First-principles data

crystal & space group & case & method & remark & result \\
\hline
InGaZnO4 (indium gallium zinc oxide) & P2/m & Ga_i, Ga and Zn ordered in rows, charge +1, on the In site with 6 O at 2.15 to 2.21 Å, atom: O with 2 Ga at 2.01 Å, 1 In at 2.10 Å and 2 Zn at 2.20 to 2.45 Å, 2.1 Å from the defect & r²SCAN & metastable, as the same atoms form a lower defect & ground-state Bader charge of O -1.32 e; change in O Bader charge relative to the perfect crystal -0.02 e \\
MgO & Fm-3m & Al on Mg's site, charge +1 & r²SCAN & - & q_Bader(O) averaged over 6 atoms 2.0 Å from the defect center -1.68 e; q_Bader(Mg) averaged over 9 atoms 3.0 Å from the defect center 1.67 e; q_Bader(Mg) averaged over 2 atoms 4.2 Å from the defect center 1.67 e \\
dried amorphous SiO2, with strained, exposed Si and 1.4 free OH per nm² & - & surface O atom (bonded to Si, and to Si of the adsorbate; 0.9 Å below the adsorbate-free surface's top heavy atom) beside reacted SiH2(NEt2)2 (split into C4H12NSi (on O) and C4H10N (on Si)), coverage 0.69 per nm² & r2SCAN on r2SCAN+rVV10 geometries & one small patch, and a learned potential made the glass; the surface is metastable, as it has a lower form; other products may be lower & Bader charge on O in the ground state -1.63 e; final-state Bader charge of O, including the core-hole charge -0.91 e \\
ZnO (zinc(II) oxide) & - & Vac_Zn-Al_Zn, charge state -1 & r²SCAN & - & q_Bader(O) for one atom 3.3 Å from the defect center -1.43 e; q_Bader(Zn) for one atom 3.5 Å from the defect center 1.27 e; q_Bader(Zn) for one atom 3.6 Å from the defect center 1.28 e; q_Bader(O) for one atom 3.6 Å from the defect center -1.24 e; q_Bader(Zn) averaged over 3 atoms 4.2 Å from the defect center 1.27 e; q_Bader(Zn) averaged over 2 atoms 4.3 Å from the defect center 1.27 e \\
HfO2 (amorphous, 6.7 surface OH per nm²) & - & surface O atom (bonded to 2 H and Hf; donating an H bond to O; 1.0 Å below the adsorbate-free surface's top heavy atom) beside reacted HF (split into F (on Hf) and H (on O)), surface coverage 0.84 nm⁻² & r2SCAN on r2SCAN+rVV10 geometries & one small patch, and a learned potential made the glass; other products may be lower & Bader charge on O in the ground state -1.28 e; final-state Bader charge of O, including the core-hole charge -0.96 e \\
Mo(110) surface with a 1/2 ML (2×1) oxygen overlayer in threefold sites & - & O atom (bonded to H and S; donating an H bond to O) of intact adsorbed MeSO3H, surface coverage 0.89 nm⁻² & r2SCAN on r2SCAN+rVV10 geometries & at best metastable, as a reacted form is lower & Bader charge on O in the ground state -1.33 e; final-state Bader charge of O, including the core-hole charge -0.78 e; core-hole-induced increase in the adsorbate's Bader electron count (overestimates CT) 0.30 \\
amorphous Si3N4 surface with 4.3 NH2 and 4.3 NH groups per nm² & - & O atom (bonded to Ru) of intact adsorbed RuO4, surface coverage 0.86 nm⁻² & r2SCAN on r2SCAN+rVV10 geometries & one small patch, and a learned potential made the glass; the surface is metastable, as it has a lower form; a bond of the surface opens; less sure, as electrons probably drifted into a level that the hole pulls down & final-state Bader charge of O, including the core-hole charge -0.46 e; O local magnetic moment (spin part, with core hole) -0.02 μ_B; core-hole-induced increase in the adsorbate's Bader electron count (overestimates CT) 0.60 \\
clean Si(100)-p(2×2) surface with asymmetric dimers & - & O atom (bonded to C; O-C 1.18 Å) of intact adsorbed Co(CO)3(NO), surface coverage 0.85 nm⁻² & r2SCAN on r2SCAN+rVV10 geometries & less sure, as electrons probably drifted into a level that the hole pulls down & final-state Bader charge of O, including the core-hole charge -0.71 e; core-hole-induced increase in the adsorbate's Bader electron count (overestimates CT) 0.54 \\
Al2O3 (amorphous, 7.2 surface OH per nm²) & - & surface O atom (bonded to Al, and to N of the adsorbate; 0.6 Å below the adsorbate-free surface's top heavy atom) beside reacted NH (turned into NH2 (with H from the slab, on O)), surface coverage 0.90 nm⁻² & r2SCAN on r2SCAN+rVV10 geometries & one small patch, and a learned potential made the glass; the surface is metastable, as it has a lower form; other products may be lower & Bader charge on O in the ground state -0.96 e; final-state Bader charge of O, including the core-hole charge -0.51 e \\
monoclinic ZrO2 & P21/c & interstitial O, charge -2, atom: O with 3 Zr at 2.09 to 2.20 Å and 5 O at 2.36 to 2.62 Å, part of the defect & r²SCAN & - & ground-state Bader charge of O -1.27 e \\
bixbyite In2O3 & Ia-3 & Au on In's site, charge 0, on the In site with 6 O at 2.13 to 2.23 Å, atom: O with 3 In at 2.05 to 2.11 Å and 1 Au at 2.63 Å, 2.6 Å from the defect & r²SCAN & - & ground-state Bader charge of O -1.25 e; change in O Bader charge relative to the perfect crystal 0.04 e \\
ordered Hf0.5Zr0.5O2 & Pc & N_O-F_O, polar orthorhombic polymorph, alternating (001) monolayers of Hf and Zr, total charge 0, on oxygen sites with coordination shells [2 × Zr at 2.04–2.16 Å, 1 × Hf at 2.13 Å] and [2 × Hf at 2.12–2.24 Å, 2 × Zr at 2.15–2.26 Å] & r²SCAN & - & q_Bader(O) for one atom 4.7 Å from the defect center -1.32 e; q_Bader(O) for one atom 4.8 Å from the defect center -1.33 e; q_Bader(O) for one atom 5.3 Å from the defect center -1.32 e; q_Bader(O) for one atom 5.4 Å from the defect center -1.34 e \\